Compound & Theory & Remark & Activation energy (Ea) relative to the adsorbed reactant state [eV] \\
\hline
the reaction cyclo[C(CH2CH3)(O)CCCHCH]* → cyclo[C(CH2CH3)(O)CCCCH]* + H* on Ru(10-15) & r2SCAN+rVV10//rev-vdW-DF2 & the same calculation in rev-vdW-DF2 missed its lab check & 0.77 \\
the reaction MoO(OH)Br2* → MoOBr2* + OH* on Mo(321) & rev-vdW-DF2 & this method missed its lab check; further bonds break past the saddle & 0.27 \\